First-principles data

Calculations on a neutral vacancy on the As sublattice (V_As) (3-fold site) in monoclinic LaAs₅ (P2₁/m, no. 11) (36-atom simulation cell) with r²SCAN (remark: doubtful: a label or description may not fit the structure that was computed) yield a mean outward shift of the defect site's first shell of neighbours of -0.688 Å.
Calculations on a neutral vacancy on the Zr sublattice (V_Zr) (12-fold site) in trigonal Zr₆PdTe₂ (P31m, no. 157) (27-atom simulation cell) with r²SCAN yield a mean outward shift of the defect site's first shell of neighbours of -0.038 Å and a largest shift of a host atom of 0.229 Å.
Calculations on neutral Hg on the Te site (Hg_Te) in monoclinic HgTeSe₂ (C2/m, no. 12) (36-atom simulation cell) with r2SCAN+D3(BJ) yield a mean outward shift of the defect site's first shell of neighbours of -0.039 Å and a largest shift of a host atom of 0.050 Å.
Calculations on a neutral Y vacancy in Ba3YSb3 (C2/c) (28-atom cell) with r²SCAN yield a mean outward shift of the defect site's first shell of neighbours of 0.273 Å and a largest shift of a host atom of 0.672 Å.